PBE0-D3(BJ)/SMD//B3LYP-D4 with no outer waters gives the ligand-exchange equilibrium [NbOF2(OH)2(H2O)]⁻ + HF ⇌ [NbOF3(OH)(H2O)]⁻ + H2O in water (remark: not checked against measurements, and ωB97M-V/SMD's mean absolute error on binding constants is 8.1 log units) a log10 of the equilibrium constant at 25 °C of 10.5. DLPNO-CCSD(T)/CBS//B3LYP-D4 plus ωB97M-V/SMD solvation with no outer waters predicts that the aqueous-phase complexation reaction WO2(OH)2(H2O)2 + C2H5NO2 ⇌ WO2(C2H4NO2)(OH)(H2O) + 2 H2O (ligand, in any protonation state: glycinate) (remark: not checked against measurements, and ωB97M-V/SMD's mean absolute error on binding constants is 8.1 log units) has a log10 of the equilibrium constant at 25 °C of 5.3. LC-ωPBE-D3(BJ)/SMD//B3LYP-D4 with no outer waters gives the aqueous equilibrium [TeO(OH)5]⁻ + C2H5NO2 ⇌ [TeO(C2H4NO2)(OH)4]⁻ + H2O (ligand, in any protonation state: glycinate) (remark: not checked against measurements, and ωB97M-V/SMD's mean absolute error on binding constants is 8.1 log units) a log10 of the equilibrium constant at 25 °C of -3.0. r2SCAN-D4/SMD//B3LYP-D4 with 12 explicit outer waters predicts that the reaction [Sn(OH)4(H2O)2] + HF ⇌ [SnF(OH)3(H2O)2] + H2O in aqueous solution (remark: not checked against measurements, and ωB97M-V/SMD's mean absolute error on binding constants is 1.8 log units) has a log10 of the equilibrium constant at 25 °C of 2.6.